Calculated properties

formula	symmetry	case	functional	remark	result
platinum dialuminide	Fm-3m, no. 225	CaF2-type, hydrostatic tension	DFT-r2SCAN	past the first instability in r2SCAN	relative volume change at 12% mean linear strain 40.5 %; relative volume change at 14% mean linear strain 48.2 %; relative volume change at 16% mean linear strain 56.1 %; relative volume change at 18% mean linear strain 64.3 %
ZnO	P63mc	wurtzite structure, in compression along [10-10], other stresses relaxed	DFT-r2SCAN	-	volumetric strain (expansion positive) under 12% compressive strain -4.4 %; volumetric strain (expansion positive) under 14% compressive strain -5.4 %; volumetric strain (expansion positive) under 16% compressive strain -6.5 %; volumetric strain (expansion positive) under 18% compressive strain -7.7 %